First-principles data

Compound; Space group; Functional; Result; expt.
B33 HfPt; Cmcm, orthorhombic; r2SCAN; "mass per unit volume 16.72 g/cc; energy relative to competing phases -141 meV per atom; cohesion energy 7.28 eV per atom; DOS at E_F 0.40 per eV per atom"; -
Nb2O5; C2/c; r2SCAN; "mass per unit volume 4.51 g/cc; energy relative to competing phases 6 meV per atom; cohesion energy 6.75 eV per atom"; "density = 5.29 g/cm³ (B, X-ray); Nb2O5 (phase not stated): cohesive energy = 6.85 eV per atom (atomization enthalpy at 298 K, from measured heats, thermochemical cycle)"
Cs2AgYCl6; Fm-3m, cubic; r2SCAN+rVV10; "mass per unit volume 3.74 g/cc; energy relative to competing phases -16 meV per atom; cohesion energy 3.91 eV per atom"; -
Zr3TaN2; Cmcm, orthorhombic; r2SCAN; "mass per unit volume 8.70 g/cc; energy relative to competing phases 83 meV per atom; cohesion energy 7.03 eV per atom; DOS at E_F 0.37 per eV per atom"; -
ordered Mg0.5Hg0.5S; I-42d, tetragonal; r2SCAN+rVV10; "mass per unit volume 5.01 g/cc; energy relative to competing phases 55 meV per atom; cohesion energy 3.09 eV per atom"; -
CsZr18Se4S12; Cmm2, orthorhombic; r2SCAN; "mass per unit volume 5.67 g/cc; energy relative to competing phases 17 meV per atom; cohesion energy 5.88 eV per atom; DOS at E_F 0.21 per eV per atom"; -
PdIn14Ge6S28; P1, triclinic; r2SCANh; "mass per unit volume 4.42 g/cc; energy relative to competing phases 99 meV per atom"; -
ThPt5Si; P4/mmm, tetragonal; r2SCAN; "mass per unit volume 16.85 g/cc; energy relative to competing phases 21 meV per atom; cohesion energy 6.54 eV per atom; DOS at E_F 0.27 per eV per atom"; -
BaAcSiO3N; Pnma, orthorhombic; SCAN; mass per unit volume 7.17 g/cc; -
NaY4Th3As6Te2; R-3m, rhombohedral; r2SCAN; "mass per unit volume 6.80 g/cc; energy relative to competing phases 18 meV per atom; cohesion energy 5.24 eV per atom; DOS at E_F 0.32 per eV per atom"; -
Ge3Te2Se; P-3m1, trigonal; r2SCAN+rVV10; "mass per unit volume 6.21 g/cc; energy relative to competing phases 64 meV per atom; cohesion energy 3.38 eV per atom"; -
Ra2CdO3; Pnma, orthorhombic; r2SCAN+rVV10; "mass per unit volume 8.70 g/cc; energy relative to competing phases -5 meV per atom; cohesion energy 4.39 eV per atom"; -